Computed values

crystal	system	method	remark	Cl 2p3/2 BE shift (reference: Cl attached to Al in AlCl$_{3}$ vapor) [eV]	Cl 2p3/2 BE shift, initial-state part (reference: Cl bonded to Al in gas-phase AlCl$_{3}$) [eV]	final-state relaxation contribution to the Cl 2p3/2 chemical shift from chlorine bonded to aluminum in the free AlCl$_{3}$ molecule [eV]
hydroxylated (001) surface of monoclinic HfO$_{2}$ with 7.6 bridging OH groups per nm²	Cl atom (in AlCl2; bonded to Al) of reacted AlCl3 (split into AlCl2 (on Hf and O) and Cl (on Hf)), adsorbate coverage of 0.95 per nm²	r2SCAN ΔSCF on r2SCAN+rVV10 geometries	not checked against measurements; other products may be lower	-2.93	-1.82	-1.11